1. free-standing cubic (P-43m) HfO2(111) slab with 4 cation layers, clean surface, symmetry-constrained: r2SCAN+rVV10 (remark: not checked against measurements; keeps its phase only while its symmetry is held) mean M–(μ_3-O) bond distance on the face with the lower vacuum energy level 2.21 angstrom, mean Bader partial charge of O with cation coordination number 3 at the lower-vacuum-level termination -1.35 e, mean M–(μ_4-O) bond distance on the face with the lower vacuum energy level 2.18 angstrom, mean Bader partial charge of O with cation coordination number 4 at the lower-vacuum-level termination -1.34 e
2. gas-phase reaction between GeH4 and atomic H yielding GeH3 and H2 by abstraction: ωB97X-D3(BJ) entropy of reaction at 298 K and 1 bar 28.5 J/(mol K), ZPE contribution to the enthalpy of reaction 1.0 kJ/mol
3. conversion of CH3C(O)OOH and GeH(GeH3)(SiH3)2 to CH3COOH and GeH(GeH3)(SiH3)(OSiH3) in an aqueous medium, un-ionized molecules at 1 M in pure water, without explicit solvation: PBE0-D3(BJ)/SMD//B3LYP-D4 (remark: checked against only a few measurements) Δ_rG(25 °C) -392.3 kJ/mol
4. CoAl intermetallic [Pm-3m], O bound to the Co vacancy, O with 1 Co and 4 Al neighbors: DFT-r2SCAN (remark: not checked against measurements; run without spin, though r2SCAN would give the crystal moments) ZPE-uncorrected E_bind(O_i–vacancy) with attraction taken as positive 2.14 eV, interstitial O–vacancy binding energy including zero-point energy (positive = attractive) 2.14 eV